DFT results

Q: What does r²SCAN+rVV10 give for AlHg3Te3Br3 (R3)?
A: The V/N is 32.8 A^3/atom.

Q: What does r²SCAN+rVV10 with HSE06 band edges give for a CoGa3(111)/TiS2(0001) Schottky contact (remark: this method failed a lab check: a barrier's change between two metals on one substrate)?
A: The electron injection barrier is 0.240 eV and the hole injection barrier is 0.374 eV.

Task: estimate the r²SCAN result for η-Co2Ti4O.
Answer: net magnetic moment μ 0.00 μB per atom

Task: estimate the r²SCAN result for thorium hafnium zirconium oxide (ThHf6ZrO16) (P-42m).
Answer: net magnetic moment μ 0.00 μB per atom

Q: What does r²SCAN+rVV10 give for a film of NdCd(100) on BaO(100)?
A: The shortest interatomic distance across the interface is 2.31 angstrom and the interface dipole potential is 1.96 eV.

Q: What does r²SCAN with HSE06 band edges give for IrSi in contact with Ge(100)?
A: The electron injection barrier is 0.592 eV and the hole injection barrier is 0.0610 eV.

Task: estimate the r²SCAN+rVV10 result for Fm-3m NaBr(100) on R-3m KHoS2(10-14).
Answer: ideal work of separation 0.647 J/m^2, shortest interatomic distance across the interface 2.79 angstrom and interface dipole potential 0.00508 eV

Q: What does r²SCAN+rVV10 give for a film of KF(100) on Ba3SiO5(001)?
A: The ideal work of separation is 0.508 J/m^2, the shortest interatomic distance across the interface is 2.64 angstrom and the interface dipole potential is 0.648 eV.

Q: What does r²SCAN+rVV10 with HSE06 band edges give for an Al(111)/Na2Te(111) Schottky contact (remark: this method failed a lab check: a barrier's change between two metals on one substrate)?
A: The electron injection barrier is 1.28 eV and the hole injection barrier is 1.44 eV.

Q: What does r²SCAN with HSE06 band edges give for NiAs in contact with GaP(100) (remark: this method failed a lab check: a barrier's change between two contacts on one III–V crystal; this method failed a lab check: a barrier's change between two nitrides or other such compounds on Si or Ge)?
A: The electron injection barrier is 1.35 eV and the hole injection barrier is 0.880 eV.

Q: What does r²SCAN give for BeSrSiO4 (P4122)?
A: The compression modulus is 126 GPa.

Task: estimate the r²SCAN result for the (110) surface of Ti3P (P42/n).
Answer: electron work function 3.24 eV

Task: estimate the r²SCAN+rVV10 result for a film of CaO2H2(0001) on trigonal La2O3(0001).
Answer: ideal work of separation 0.691 J/m^2, shortest interatomic distance across the interface 1.65 angstrom and interface dipole potential -1.32 eV

Task: estimate the r²SCAN+rVV10 result for a film of RbNdS2(10-14) on SrTiO3(100).
Answer: ideal work of separation 0.802 J/m^2, shortest interatomic distance across the interface 2.43 angstrom and interface dipole potential -0.424 eV

Task: estimate the HSE06 + spin-orbit coupling result for an In0.5Al0.1875Ga0.3125As/In0.5625Al0.4375P heterostructure (substrate: InP(001)).
Answer: band offset CBM(In0.5625Al0.4375P) − CBM(In0.5Al0.1875Ga0.3125As) 0.496 eV, band offset VBM(In0.5Al0.1875Ga0.3125As) − VBM(In0.5625Al0.4375P) 0.412 eV, calculated bandgap of In0.5Al0.1875Ga0.3125As 0.931 eV and calculated bandgap of In0.5625Al0.4375P 1.84 eV

Q: What does r²SCAN+rVV10 with HSE06 band edges give for LiBr(110) grown on Ga2Se3(010)?
A: The band offset VBM(LiBr) − VBM(Ga2Se3) is -1.51 eV and the band offset CBM(LiBr) − CBM(Ga2Se3) is 2.57 eV.